First-principles data

At the r²SCAN level, a Tc substitutional on Ga in zinc-blende GaAs in F4̄3m, no. 216 (total magnetization (μB): 1 for q = +1, 0 for q = 0) (remark: this method missed its lab check) shows a transition level above valence band (+1/0) of 0.04 eV and a transition level below conduction band (+1/0) of 0.92 eV.
At the r2SCAN+rVV10 on r2SCAN geometries level, W_i in amorphous Ta3N5 (mean over cells' lowest sites) (remark: not checked against measurements; a learned potential made the glass; charge or spin leaves the guest in some cells; an electronic state is unsure; a charge between them is left out, as it didn't stay on the guest) shows a transition level above valence band (+6/+4) of 1.26 eV.
At the dielectric-dependent range-separated hybrid r2SCAN level, F_S in a puckered SnS single layer without substrate (remark: the defect holds the carrier little better than the perfect sheet does; such values missed their lab check) shows a transition level above valence band (-1/-2) of 2.92 eV, a transition level below conduction band (-1/-2) of 0.17 eV and a transition level relative to the vacuum level (-1/-2) of -2.75 eV.
According to rev-vdW-DF2, F adsorbed on free-standing single-layer 2H-WSe2 with 2% biaxial compressive strain (remark: a carrier spreads over the cell; its spin or shape changed in this method; such values missed their lab check) has a transition level above valence band (+1/0) of -0.37 eV, a transition level below conduction band (+1/0) of 1.91 eV, a transition level relative to the vacuum level (+1/0) of -5.60 eV, a transition level above valence band (0/-1) of 0.43 eV, a transition level below conduction band (0/-1) of 1.12 eV and a transition level relative to the vacuum level (0/-1) of -4.81 eV.
At the HSE06 level, Rh on Hf's site in HfZrO4 in P21 (an ordered alloy) (remark: less sure for a partly filled d or f shell; the host's gap may be too narrow) shows a transition level above valence band (+2/+1) of 0.46 eV, a transition level below conduction band (+2/+1) of 5.28 eV, a transition level above valence band (+1/0) of 1.14 eV, a transition level below conduction band (+1/0) of 4.60 eV, a transition level above valence band (0/-1) of 1.91 eV and a transition level below conduction band (0/-1) of 3.83 eV.
At the r2SCAN with HSE06 band edges level, Ti on Cu's site in Cu2O in Pn-3m (remark: spin-orbit coupling matters here, and is left out; less sure for a partly filled d or f shell; this method missed its lab check) shows a transition level above valence band (+1/0) of 1.16 eV and a transition level below conduction band (+1/0) of 0.87 eV.
At the r2SCAN with HSE06 band edges level, F_As in Al8 As7 Sb1 in F-43m, #216 (an ordered alloy, on the 24g site with 4 Al neighbours at a mean 2.47 Å) shows a transition level above valence band (+2/0) of 0.61 eV and a transition level below conduction band (+2/0) of 1.04 eV.
According to HSE06, Al on Si's site next to Si on N's site in β-Si3N4 in P63/m (on the N site with 3 Si neighbours at a mean 1.73 Å, net spin 0 μB at charge +2 and 1 μB at charge +1) (remark: it has rearranged away from the named sites; one charge is never the lowest (negative U)) has a transition level above valence band (+2/+1) of 1.86 eV and a transition level below conduction band (+2/+1) of 3.91 eV.
According to HISS, a W_Hf-V_Hf pair in monoclinic HfO2 in P2_1/c, #14 (net spin 1 μB at charge +1 and 0 μB at charge 0, in a metastable form at charge 0) (remark: one charge is never the lowest (negative U); this method missed its lab check) has a transition level above valence band (+1/0) of 2.34 eV and a transition level below conduction band (+1/0) of 4.24 eV.
According to HSE06, Li on Al's site next to Li on Al's site in wurtzite AlN in P63mc (in its lowest form at each charge) (remark: the pair may not be bound; not checked against measurements) has a transition level above valence band (-2/-3) of 2.19 eV, a pressure coefficient of the transition level's height above the valence band (-2/-3) of 3 meV/GPa and a pressure coefficient of the transition level's depth below the conduction band (-2/-3) of 41 meV/GPa.
According to r2SCAN+rVV10, adjacent substitutional rhenium (on the molybdenum site) and oxygen (on the selenium site) in free-standing monolayer 2H-MoSe2 (remark: such values missed their lab check) has a transition level above valence band (+1/0) of 0.96 eV, a transition level below conduction band (+1/0) of 0.62 eV, a transition level relative to the vacuum level (+1/0) of -4.62 eV, a transition level above valence band (0/-1) of 1.77 eV, a transition level below conduction band (0/-1) of -0.20 eV and a transition level relative to the vacuum level (0/-1) of -3.81 eV.
At the DD-r2SCAN level, a C_N-Si_B pair in zinc-blende BN (in its lowest form at each charge) (remark: not checked against measurements) shows a transition level above valence band (+1/0) of 0.33 eV, a pressure coefficient of the transition level's height above the valence band (+1/0) of 1 meV/GPa and a pressure coefficient of the transition level's depth below the conduction band (+1/0) of 3 meV/GPa.